Calculated properties

PF3-covered Ni/Si-terminated NiSi(010) (b < a < c setting), in-plane cell area 1.16 nm²
functional: harmonic free energies on r²SCAN+rVV10//rev-vdW-DF2
remark: not checked against measurements; rough, and ignores reactions; a lower bound, as no denser layer was counted
θ_eq at 200 °C and 10 Pa PF3: 3.5 per nm²

an adlayer of CO on Hf/N-terminated HfN(100), 1.03 nm² cell
functional: harmonic free energies on optB88-vdW//rev-vdW-DF2
remark: not checked against measurements; rough, and ignores reactions
θ_eq at 200 °C and 10 Pa CO: 9.7 per nm²
θ_eq at 300 °C and 10 Pa CO: 0.0 per nm²
θ_eq at 400 °C and 10 Pa CO: 0.0 per nm²

an adlayer of atomic Cl on Mo/Si-terminated tetragonal MoSi2(110), 1.25 nm² cell
functional: harmonic free energies on optB88-vdW//rev-vdW-DF2
remark: not checked against measurements; rough, and ignores reactions
θ_eq at 200 °C and 10 Pa Cl2: 9.6 per nm²
θ_eq at 300 °C and 10 Pa Cl2: 9.6 per nm²
θ_eq at 400 °C and 10 Pa Cl2: 9.6 per nm²

atomic Br adlayer on Si-terminated Mo5Si3(110), in-plane cell area 1.01 nm²
functional: harmonic free energies on optB88-vdW//rev-vdW-DF2
remark: not checked against measurements; rough, and ignores reactions
θ_eq at 200 °C and 10 Pa Br2: 8.0 per nm²
θ_eq at 300 °C and 10 Pa Br2: 7.0 per nm²
θ_eq at 400 °C and 10 Pa Br2: 7.0 per nm²